Computed values

crystal	space group	method	ΔHf [eV atom⁻¹]
GaScAlBN4	Aem2	DFT-PBE	-0.96
monoclinic MoNbSe4	Cm, no. 8	r2SCAN+D3(BJ)-ATM	-0.86